| crystal | symmetry | system | theory | total magnetic moment per atom [μB/atom] |
|---|---|---|---|---|
| Co9ZnGa2 | P4/mmm, tetragonal | - | LDA | 1.02 |
| CoIr3 | I4/mmm | on the lattice of CoPt3 | HISS | 0.73 |
| Tm3PbB | Pm-3m | - | PBEsol+U+SOC | 1.09 |
| MnAl | Pm-3m | - | r2SCAN | 1.66 |